| compound | system | method | remark | result |
|---|---|---|---|---|
| Rh(hfac)(CO)₂* → Rh(CF₃C(O)CC(CF₃)O)(CO)₂* + H* on Rh(211) with 5.6 CO nm⁻² preadsorbed | 1.78 nm² cell, hfac: hexafluoroacetylacetonate | RPBE//rev-vdW-DF2 | the reactant is unbound in this method, so this means little | intrinsic activation energy of the surface step, from the adsorbed reactant 1.08 eV |
| reaction MoO2(acac)2* → MoO2(CH3C(O)CHC(CH2)O)(acac)* + H* on Mo(111) | acac: acetylacetonate | RPBE//rev-vdW-DF2 | - | intrinsic activation energy of the surface step, from the adsorbed reactant 0.34 eV; transition-state energy relative to the gas-phase reactant -3.11 eV |
| the reaction CH3OH* → CH3* + OH* on Ru(10-15) precovered with 8.9 CO per nm² | 1.35 nm² cell | optB88-vdW//rev-vdW-DF2 | the same calculation in rev-vdW-DF2 missed its lab check on clean surfaces' barriers; the layer rearranges into a higher form than its reference, and a lower one may exist; the search may have missed a lower arrangement of the layer | intrinsic activation energy of the surface step, from the adsorbed reactant 1.50 eV; reverse activation barrier from the separately adsorbed products 1.79 eV; transition-state energy relative to the gas-phase reactant 0.55 eV; ΔETS relative to the clean surface (gas-phase reference for both) 0.38 eV |
| step CH₃CH₂I* → C₂H₅* + I* on hfac-precovered Ir(111) (1.9 hfac/nm²) | 1.61 nm² cell, hfac: hexafluoroacetylacetonate | rev-vdW-DF2 | this method missed its lab check on clean surfaces' barriers; further bonds break past the saddle | intrinsic activation energy of the surface step, from the adsorbed reactant 0.31 eV; reverse activation barrier from the separately adsorbed products 1.40 eV |